{"formula": "Hg3SnSe4", "sg": "Pmn21", "xc": "HISS+SOC", "computed smallest direct gap [eV]": 1.530}
{"formula": "Mo3WS2Te6", "sg": "Pmm2", "case": "neutral S_Te center (site 2 of 3), 24-atom cell, μi = μi(pure element)", "xc": "DFT-HSE06", "remark": "doubtful: it includes the strain energy of another functional's geometry", "formation energy [eV]": -0.62}
{"formula": "WMoTa2N2", "sg": "P4mm", "xc": "DFT-PBEsol", "computed band gap Eg [eV]": 0.00}
{"formula": "Ag3PTe4", "sg": "Pmn21", "case": "(100)-oriented surface, film thickness 8.7 Å", "xc": "DFT-HSE06", "electron affinity [eV]": 3.25}
{"formula": "V5B2Ge", "sg": "I4/mcm", "xc": "DFT-r2SCAN", "cell parameter a [Å]": 5.787, "unit cell dimension c [Å]": 10.82}
{"formula": "InFeTi2", "sg": "P4/mmm", "case": "(110)-oriented surface, film thickness 6.1 Å", "xc": "DFT-r2SCAN", "average nearest-neighbor distance [Å]": 2.597, "slab thickness between the outermost nuclei [Å]": 4.562, "shortest interatomic distance [Å]": 2.384}
{"formula": "Y4AsSe3", "sg": "Pm-3m", "case": "neutral Y_i center, 32-site supercell", "xc": "r2SCAN+D3(BJ)", "density of states within about 0.4 eV of the Fermi energy [states/eV per atom]": 0.429}
{"formula": "RuCs4O4", "sg": "I4/m", "case": "(001)-oriented surface, film thickness 8.8 Å", "xc": "DFT-r2SCAN", "remark": "not the ground state", "IP [eV]": 2.29}
{"formula": "AlPdSr2", "sg": "R3m", "xc": "r2SCAN+SOC", "density of states within about 0.2 eV of the Fermi energy [states/eV per atom]": 0.815, "mean carrier speed at the Fermi energy [10⁵ m/s]": 4.072}
{"formula": "Ti2Pd2Ni2InAl", "sg": "P-4m2", "case": "Ag substituting for Pd, 1 in 8", "xc": "DFT-PBEsol", "ΔE_sub [eV]": 1.36}
{"formula": "Hg3MgTe4", "sg": "Pmn21", "xc": "r2SCAN0", "computed widest band gap in the vicinity of the Fermi level [eV]": 1.684, "computed energy gap between occupied and unoccupied states [eV]": 1.684}
{"formula": "Cu5Pd6Ta", "sg": "Cmmm", "xc": "DFT-PBEsol", "atomic volume [Å³/atom]": 13.5}